Simulation summary

4H-carborundum, substitutional vanadium on the Si site next to substitutional Sc on the Si site, 4H polytype, charge -1, spin 1/2, on the quasi-cubic site of Si and the quasi-cubic site of Si, about C1 symmetry / DD-PBE0 on HSE06 geometries / spin population summed over all C atoms -0.05 electrons / spin population summed over all Sc atoms -0.01 electrons / spin population summed over all Si atoms 0.07 electrons / spin population summed over all V atoms 0.98 electrons
polar orthorhombic hafnium(IV) oxide (Pca2_1), substitutional Si on the Hf site next to substitutional C on the O site, charge +1, spin 1/2, on the O site with 4 Hf at a mean 2.18 Å, about C1 symmetry / r2SCAN on HSE06 geometries (remark: the electron may be partly the host's own) / spin population summed over all C atoms 0.72 electrons / spin population summed over all Hf atoms 0.04 electrons / spin population summed over all O atoms 0.22 electrons / spin population summed over all Si atoms 0.02 electrons